compound	case	functional	remark	thermodynamically stable charge state for all Fermi levels in the In0.5Ga0.5As gap [e]
O_i near Al2O3/As-terminated In0.5Ga0.5As(001)	0.0 Å into the amorphous Al2O3 from interface 1, the upper As-terminated (001) face of In0.5Ga0.5As against Al2O3, bonded to 2 Al + 1 Ga at charge 0, bonded to 2 Al at charge -2	HISS	one site in one model; shallow levels aren't counted; the defect moves or rebonds away from this site	0.00